Calculated properties

hybrid DFT (HSE06) run on Ga vacancy with added 3 H near the interface of amorphous Al2O3 on β-Ga2O3(-201), 2.3 Å deep, β-Ga₂O₃ side of interface 1 (remark: one site in one model; not checked against measurements) finished: binding energy (positive if bound) relative to 3 separate atoms of interstitial H 4.3 Å into the β-Ga2O3 (Fermi level at mid-gap of β-Ga2O3) = 5.36 eV, binding energy (positive if bound) relative to 3 separate atoms of interstitial H 4.3 Å into the β-Ga2O3 (Fermi level at the CBM of β-Ga2O3) = 5.48 eV